Calculated properties

hybrid DFT (HSE06) gives Ta<sub>2</sub>V<sub>2</sub>GeSi (P4mm) an average DOS within approximately ±0.4 eV of the Fermi level of 0.397 states/eV per atom.